{"formula": "NiGa₂S₄", "case": "2D sheet", "xc": "DFT (PBE)", "electron affinity χ [eV]": 4.3}
{"formula": "InGaAlAs₃", "case": "(101̄0)-oriented film, about 7 Å thick (on the ordered crystal's own axes)", "xc": "PBEsol+D3(BJ)", "electron affinity χ [eV]": 4.0}
{"formula": "rhombohedral Bi₂Se₃", "case": "2D sheet, 1 layer", "xc": "PBE+D3(BJ)", "electron affinity χ [eV]": 5.0}
{"formula": "PdPtSe₂S₂", "sg": "#2", "case": "2D sheet, 1 layer", "xc": "HSE06@PBE", "electron affinity χ [eV]": 3.9}
{"formula": "Ga₆TeSe₅", "case": "neutral selenium vacancy defect (site 3 of 3) in a sheet, 36-atom cell", "xc": "DFT (PBEsol)", "remark": "doubtful", "electron affinity χ [eV]": 4.5}
{"formula": "ordered Mg₀.₅Zn₀.₅S₀.₅Se₀.₅(112̄0) slab", "sg": "#156", "case": "10.1 Å film", "xc": "DFT (PBE)", "electron affinity χ [eV]": 3.6}
{"formula": "As₂Te₃", "sg": "#12", "case": "2D sheet, 1 layer", "xc": "PBE+D3(BJ)", "electron affinity χ [eV]": 4.0}
{"formula": "YScInN3", "sg": "P3m1", "case": "(11-20) surface, 8.4 Å film", "xc": "DFT (r2SCAN)", "electron affinity χ [eV]": 2.6}